Simulation summary

Q: What does r2SCAN + SOC give for electron transport in monoclinic AsSe₂ (space group C2, #5) (remark: The undoped crystal's own electrons and holes change the coefficient by 10 μV/K or more up to 10¹⁸ per cm³ at 900 K, and the second set's often at heavier doping and lower temperature too. Those values hang on the gap, and on giving electrons and holes the same relaxation time. r2SCAN usually makes a gap too narrow. HSE06 gives these bands a gap of 1.72 eV)?
A: The thermopower at room temperature for a doping level of 1e+18 cm⁻³ is -570 μV K⁻¹, the thermopower at room temperature for a doping level of 1e+19 cm⁻³ is -372 μV K⁻¹, the thermopower at room temperature for a doping level of 1e+20 cm⁻³ is -183 μV K⁻¹ and the thermopower at room temperature for a doping level of 1e+21 cm⁻³ is -62 μV K⁻¹.

Task: estimate the HSE06 + SOC result for electron transport in monoclinic FInSe (space group C2/m, #12).
Answer: maximum PF/τ at room temperature 2.1 ×10¹⁰ W/(m K² s), maximum PF/τ at 600 K 5.7 ×10¹⁰ W/(m K² s) and maximum PF/τ at 900 K 10 ×10¹⁰ W/(m K² s)

Task: estimate the r2SCAN+U result for orthorhombic MnNaO₂ (space group Pmmn, #59) (T = 600 K).
Answer: lattice thermal conductivity κL 5.6 W/(m K), κL (isotopically pure) 5.6 W/(m K), polycrystalline lattice thermal conductivity (100 nm grain size) 4.7 W/(m K), lattice thermal diffusivity 1.6 mm²/s, ρc_v 3.60 MJ/(m³ K) and mode-heat-capacity-weighted average anharmonic linewidth as a percentage of frequency 6.0

Q: What does DFT-r2SCAN give for LaZn5 (space group P6/mmm)?
A: The La-projected mean phonon frequency is 104 cm⁻¹ and the Zn-projected mean phonon frequency is 130 cm⁻¹.

Q: What does r2SCAN+U give for β-B₄NiO₇?
A: The single-axis rms displacement u_rms (Ni, 298 K) is 0.059 Å, the single-axis rms displacement u_rms (B, 298 K) is 0.056 Å and the single-axis rms displacement u_rms (O, 298 K) is 0.058 Å.

Q: What does DFT-r2SCAN give for BaGa4O7 (space group P63/m)?
A: The electronic contribution to the dielectric constant is 3.53, the ε_ion is 7.23, the refractive index n is 1.88, the birefringence is 0.004, the normal-incidence reflectivity from ε∞ is 0.093 and the αel is 16.7 Å³ per formula unit.

Q: What does r2SCAN+rVV10 give for monoclinic CdSe₃Zn₂ (space group Cc, #9)?
A: The F_vib(50 K) is 26 meV/atom, the F_vib(100 K) is 20 meV/atom, the F_vib(200 K) is -3 meV/atom, the F_vib(298 K) is -38 meV/atom, the F_vib(600 K) is -187 meV/atom and the F_vib(1000 K) is -444 meV/atom.

Task: estimate the DFT-r2SCAN result for PdTiO4 (space group Cmmm) (at 300 K).
Answer: a-axis lattice thermal conductivity of a single 100 nm grain 8.5 W/(m K), b-axis lattice thermal conductivity of a single 100 nm grain 9.1 W/(m K) and c-axis κph within one 100 nm crystallite 20 W/(m K)

Q: What does HSE06 + SOC give for electron transport in monoclinic Cu₂MgSSe₃Si (space group Cm, #8)?
A: The thermopower at room temperature for a doping level of 1e+18 cm⁻³ is -288 μV K⁻¹, the thermopower at room temperature for a doping level of 1e+19 cm⁻³ is -117 μV K⁻¹ and the thermopower at room temperature for a doping level of 1e+20 cm⁻³ is -31 μV K⁻¹.

Task: estimate the DFT-r2SCAN result for hexagonal C₃Ca₃Se (space group P6̄m2, #187).
Answer: electronic contribution to the dielectric constant 5.21, ε_ion 10.4, refractive index n 2.28, birefringence 0.380, normal-incidence reflectivity from ε∞ 0.153 and αel 18.5 Å³ per formula unit

Task: estimate the DFT-r2SCAN result for C15 Al₂Dy.
Answer: superconducting transition temperature for μ* = 0.10 without 4f moments 2.3 K and superconducting transition temperature for μ* = 0.16 without 4f moments 0.66 K

Task: estimate the HSE06 + SOC result for monoclinic AsCa₃P (space group P2₁/c, #14).
Answer: 900 K thermoelectric power (TEP) without doping 33 μV K⁻¹

Task: estimate the r2SCAN + SOC result for orthorhombic IrNbS₄ (space group Pmn2₁, #31) (remark: The undoped crystal's own electrons and holes change the coefficient by 10 μV/K or more up to 10¹⁸ per cm³ at 300 K, up to 10²⁰ at 600 K and up to 10²⁰ at 900 K, and the second set's often at heavier doping and lower temperature too. Those values, of which some even have their sign reversed, hang on the gap, and on giving electrons and holes the same relaxation time. r2SCAN usually makes a gap too narrow. HSE06 gives these bands a gap of 0.85 eV).
Answer: conductivity-to-relaxation-time ratio (undoped, c direction, 300 K) 0.00075 ×10¹⁸ per Ω m s, conductivity-to-relaxation-time ratio (undoped, c direction, 600 K) 0.056 ×10¹⁸ per Ω m s and conductivity-to-relaxation-time ratio (undoped, c direction, 900 K) 0.24 ×10¹⁸ per Ω m s

Task: estimate the DFT-r2SCAN result for chalcopyrite GaAs₀.₅P₀.₅.
Answer: maximum squared thickness-shear coupling factor 0.5 %, largest thin-film piezoelectric coefficient e31,f 0.19 C/m2 and max. energy harvesting FoM 0.3 GPa

Q: What does HSE06 + SOC give for electrons in Pd2GeO6 (space group C2/m)?
A: The max. power factor/τ (Seebeck magnitude ≥ 100 μV/K, T = 300 K) is 4.5 ×10¹⁰ W/(m K² s).

Q: What does HSE06 + SOC give for hole transport in orthorhombic CdSSe₄Zn₄ (space group Imm2, #44)?
A: The thermopower at 600 K for a doping level of 1e+18 cm⁻³ is 606 μV K⁻¹, the thermopower at 600 K for a doping level of 1e+19 cm⁻³ is 409 μV K⁻¹, the thermopower at 600 K for a doping level of 1e+20 cm⁻³ is 222 μV K⁻¹ and the thermopower at 600 K for a doping level of 1e+21 cm⁻³ is 88 μV K⁻¹.